Simulation summary

## PtCo2Ti3Ge3 [R32]
SCAN+rVV10 results
remark: doubtful: it includes the strain energy of another functional's geometry
ΔE_mix vs. P-6m2 TiPtGe and P-6m2 TiCoGe: -20.32 meV per atom

## GaInNi4Ti6 [I4/mmm]
LDA results
remark: doubtful: it includes the strain energy of another functional's geometry
E_f: -0.36 eV atom⁻¹

## Pb3HgSTe3 [R3m]
PET-MAD-S 1.6 (machine-learned potential) results
lowest ω_opt(Γ) (< 0 if imaginary): 30.86 cm-1

## HfMg2O4 [C2/m], (100) in-plane biaxial strain of -1.5%
r²SCAN results
cell length a: 11.12 angstrom
cell length b: 3.252 angstrom
lattice parameter c: 5.056 angstrom
volumetric mass density: 5.502 g/cm^3
mean nearest-neighbour (NN) spacing: 1.964 angstrom
d_min(Mg–first shell): 1.937 angstrom

## GaHgI4 [P-1]
rVV10 results
remark: without LO-TO splitting
highest Γ-point phonon frequency: 226 cm-1

## 211 MAX phase AlTa2C
HISS+SOC results
theoretical band gap: 0.00 eV
experiment: band gap = 0 eV (211 MAX phase, a metal, no gap)

## MgBaO2 [P4/nmm]
GGA-PBEsol results
lowest ω_opt(Γ) (< 0 if imaginary): 80.15 cm-1
average electronic part of the relative permittivity: 4.026
static refractive index n(0) averaged over directions: 2.006
birefringence n_∥ − n_⊥ relative to the optic axis: 0.069

## BaZnGe [P-6m2]
GGA-PBEsol results
B_0: 46 GPa

## ordered Ta0.5Nb0.5Mo2 [P-3m1]
r²SCAN results
theoretical band gap: 0.00 eV

## SrRu2O6 [P-31m]
r²SCAN results
cell volume per atom: 13.6 Å3/atom

## ordered Mg0.4Zn0.6O [I-4m2], P = 1.5 GPa
LDA results
theoretical band gap: 1.67 eV
experiment: Mg0.4Zn0.6O (alloy, wurtzite, P63mc): optical gap = 4.35 eV (film, 298 K, approximate, excitonic absorption edge, barrier layers, optical transmittance)

## AlGaCaS4 [Cmcm]
LDA results
remark: doubtful: it includes the strain energy of another functional's geometry
E_f: -1.32 eV atom⁻¹

## Hf3C2O [P-3m1]
HSE results
E_f: -1.58 eV atom⁻¹

## Ir2PtCu2Al3 [Cmm2]
GGA-PBEsol results
cell volume per atom: 13.5 Å3/atom

## WMo2S2Se4 [Cm], +2.4% uniaxial strain along [010]
r²SCAN+D3(BJ) results
maximum distance from Se to its first-shell neighbors: 2.538 angstrom
average transverse strain: -0.559 %

## Hg3Sb2I2 [P-1]
vdW-DF3-opt2 results
average DOS within approximately ±0.2 eV of the Fermi level: 0.081 states/eV per atom

## WNiB2 [Pm]
WC results
average DOS within approximately ±0.4 eV of the Fermi level: 0.380 states/eV per atom

## TaScP2 [R-3m], constrained to the ScZrP2 lattice
GGA-PBEsol results
ρλ figure of merit for basal-plane transport: 14.30 10⁻¹⁶ Ω m²
ρ_0λ along c: 22.32 10⁻¹⁶ Ω m²

## Ti2HfTe6 [P-31m], (0001) in-plane biaxial strain of -3%
r²SCAN+D3(BJ) results
remark: without LO-TO splitting
highest Γ-point phonon frequency: 259 cm-1

## SnGaHf4N2 [P-6m2]
MACE-MPA-0 (machine-learned potential) results
cell volume per atom: 16.1 Å3/atom

## PtIn2 [Fm-3m], +1.5% uniaxial strain along [110]
MACE-MPA-0 (machine-learned potential) results
lowest ω_opt(Γ) (< 0 if imaginary): 121.6 cm-1

## Ag3Sc2 [I4/mmm]
GAM results
E_f: -0.06 eV atom⁻¹

## ZnGe3O4 [Pmm2]
HSE results
theoretical band gap: 1.15 eV

## NiRh2MgC [P4/mmm], (110) in-plane biaxial strain of -2.4%
MACE-MPA-0 (machine-learned potential) results
remark: without LO-TO splitting
highest Γ-point phonon frequency: 508 cm-1